First-principles data

alpha-cristobalite SiO2 (101) surface, single silanol coverage 4.9 /nm², reaction O-H* + SiH2I2 → O-SiH2I* + HI (first ligand exchange), in-plane supercell area 1.63 nm² / r2SCAN+rVV10 (remark: not checked against measurements) / adsorption energy before reaction (negative if bound): -0.50 eV / reaction energy (from the separated reactants to the separated products): -0.37 eV / reaction energy (from the separated reactants to the separated products, at the best site found): -0.45 eV / reaction energy (from the separated reactants to the adsorbed products, before desorption): -0.64 eV / desorption energy of the gaseous product: 0.26 eV
Si(110):H (1 H per top Si), etch step (*Si)(*SiH)2SiCl + H2O(g) → (*Si)(*SiH)SiCl(OH) + *SiH2 (H2O breaking the Si-Si chain bond), A_cell = 1.25 nm² / HSE06-D3(BJ)//r2SCAN+rVV10 (remark: not checked against measurements) / adsorption energy before reaction (negative if bound): -0.17 eV / reaction energy (from the separated reactants to the product): 0.64 eV